First-principles data

| crystal | space group | case | method | remark | formation energy E_f [eV] |
|---|---|---|---|---|---|
| VTaCu₆Te₈ | No. 115 | neutral antisite Te on the Cu sublattice (site 1 of 3), supercell size: 32 atoms, reference: pure elements | vdW-DF-C09 | doubtful: it includes the strain energy of another functional's geometry | 2.43 |
| Cs₄HF₃ | No. 221 | neutral Cs vacancy defect (next to 6 F), supercell size: 32 atoms, reference: pure elements | DFT (r2SCAN) | - | 3.68 |
| Bi₃In₄ | No. 148 | neutral antisite Bi on the In sublattice (site 1 of 3), supercell size: 28 atoms, chemical potential limit: In-rich | PET-MAD-S 1.6 (machine-learned potential) | - | 0.20 |
| SnPbS₂ | No. 12 | neutral Sn vacancy defect (site 3 of 3), supercell size: 48 atoms, reference: pure elements | hybrid DFT (HSE06) | doubtful: it includes the strain energy of another functional's geometry | 0.71 |
| In3Al2NP4 | Cm | neutral P vacancy (next to 2 Al and 2 In), 30-atom cell, from the pure elements | DFT-PBEsol | - | 2.69 |
| BiCa₂SbO₆ | No. 146 | neutral O vacancy defect (4-fold site), supercell size: 40 atoms, reference: pure elements | hybrid DFT (HSE06) | doubtful: it includes the strain energy of another functional's geometry | 4.11 |
| Zn₅MgS₅Se | No. 6 | neutral S vacancy defect (site 2 of 5), supercell size: 24 atoms, reference: pure elements | DFT (r2SCAN) | - | 4.20 |
| InBi2Te4 | R-3m | neutral Bi interstitial, 28-atom cell, from the pure elements | MACE-MPA-0 (machine-learned potential) | doubtful: it includes the strain energy of another functional's geometry | 1.70 |
| GaB₂P₃ | No. 156 | neutral B vacancy defect (site 2 of 4), supercell size: 48 atoms, reference: pure elements | SCAN+rVV10 | doubtful: it includes the strain energy of another functional's geometry | 3.61 |
| Au6Ag5Cu | Immm | neutral Au interstitial, 36-atom cell, from the pure elements | DFT (r2SCAN) | - | 2.25 |
| AlGa₅InSb₇ | No. 8 | neutral Al self-interstitial, supercell size: 42 atoms, reference: pure elements | DFT (LDA) | doubtful: it includes the strain energy of another functional's geometry | 1.13 |
| ordered In₀.₅Ga₂.₅N₂As | No. 8 | neutral antisite N on the As sublattice (next to 3 Ga and 1 In), supercell size: 36 atoms, reference: pure elements | DFT-PBEsol | - | -0.82 |
| NiCeSb₂ | No. 129 | neutral Ni vacancy defect, supercell size: 32 atoms, reference: pure elements | AM05 | doubtful: it includes the strain energy of another functional's geometry | 0.48 |
| Sc5NO5 | C2/m | neutral Sc vacancy (site 3 of 3), 33-atom cell, from the pure elements | vdW-DF | doubtful: it includes the strain energy of another functional's geometry | 2.07 |
| ordered W₀.₅Mo₀.₅Ru₂Ir | No. 38 | neutral Ir vacancy defect, supercell size: 32 atoms, reference: pure elements | hybrid DFT (HSE06) | doubtful: it includes the strain energy of another functional's geometry | 4.41 |
| Ga₅CuTe₈ | No. 5 | neutral Te vacancy defect (site 3 of 4), supercell size: 42 atoms, reference: pure elements | PET-OMAD-S (machine-learned potential) | - | 1.69 |
| VHf₃CN₃ | No. 38 | neutral antisite vanadium on the Hf sublattice (next to 1 C and 5 N), supercell size: 32 atoms, reference: pure elements | DFT-PBEsol | - | 1.62 |
| Co₂VNbGe₂ | No. 6 | neutral antisite Nb on the vanadium sublattice (site 2 of 4), supercell size: 48 atoms, reference: pure elements | r2SCAN+rVV10 | - | -0.42 |
| Sn₃PtRh₂La₃ | No. 157 | neutral Sn vacancy defect, supercell size: 27 atoms, reference: pure elements | AM05 | doubtful: it includes the strain energy of another functional's geometry | 2.53 |
| Al₅Ni₄Ru | No. 83 | neutral Al vacancy defect (8-fold site), supercell size: 30 atoms, reference: pure elements | PET-OMat-S (machine-learned potential) | - | 2.47 |
| Zn₄FeSc | No. 216 | neutral antisite Zn on the Fe sublattice, supercell size: 24 atoms, reference: pure elements | PET-OMat-S (machine-learned potential) | - | -0.20 |
| TiCs₂Sb₂ | No. 72 | neutral Cs vacancy defect, supercell size: 30 atoms, reference: pure elements | DFT-PBEsol | - | 1.87 |
| Pt₂BaAs₂ | No. 139 | neutral Ba vacancy defect, supercell size: 30 atoms, reference: pure elements | DFT-PBEsol | - | 4.19 |
| Na3NbS2Se2 | Fmm2 | neutral Nb-on-Na antisite (14-fold site), 32-atom cell, from the pure elements | r2SCAN+rVV10 | doubtful: it includes the strain energy of another functional's geometry | 3.16 |